Calculated properties

2H-C (4 µm thick, doping 1e16 cm⁻³) | VASP (mBJ) (remark: an upper limit) | log10 tunneling leakage at breakdown: -20 A/cm²
6 µm of 3C-SiC, doped to 1e16 cm⁻³ | VASP (PBE) (remark: an upper limit) | log10 tunneling leakage at breakdown: -20 A/cm²